First-principles data

Crystal	Symmetry	Case	Functional	Result
CaZrV$_{2}$O$_{8}$	I$\bar{4}$m2	p-type conduction	HSE06 + spin-orbit coupling	absolute Seebeck coefficient S(T = 300 K) at doping level N = 1e+18 cm⁻³ 715 uV/K; absolute Seebeck coefficient S(T = 300 K) at doping level N = 1e+19 cm⁻³ 517 uV/K; absolute Seebeck coefficient S(T = 300 K) at doping level N = 1e+20 cm⁻³ 319 uV/K; absolute Seebeck coefficient S(T = 300 K) at doping level N = 1e+21 cm⁻³ 135 uV/K
Dy2O3	Ia-3	electrons	r2SCAN + spin-orbit coupling	absolute Seebeck coefficient S(T = 300 K) at doping level N = 1e+18 cm⁻³ -403 uV/K; absolute Seebeck coefficient S(T = 300 K) at doping level N = 1e+19 cm⁻³ -212 uV/K; absolute Seebeck coefficient S(T = 300 K) at doping level N = 1e+20 cm⁻³ -68 uV/K
CsSnPS4	Pnma	holes	r2SCAN + spin-orbit coupling	absolute Seebeck coefficient S(T = 300 K) at doping level N = 1e+18 cm⁻³ 626 uV/K; absolute Seebeck coefficient S(T = 300 K) at doping level N = 1e+19 cm⁻³ 428 uV/K; absolute Seebeck coefficient S(T = 300 K) at doping level N = 1e+20 cm⁻³ 229 uV/K; absolute Seebeck coefficient S(T = 300 K) at doping level N = 1e+21 cm⁻³ 38 uV/K
PbAl$_{2}$S$_{4}$	Cccm	electron carriers	HSE06 + spin-orbit coupling	absolute Seebeck coefficient S(T = 300 K) at doping level N = 1e+18 cm⁻³ -527 uV/K; absolute Seebeck coefficient S(T = 300 K) at doping level N = 1e+19 cm⁻³ -330 uV/K; absolute Seebeck coefficient S(T = 300 K) at doping level N = 1e+20 cm⁻³ -144 uV/K; absolute Seebeck coefficient S(T = 300 K) at doping level N = 1e+21 cm⁻³ -35 uV/K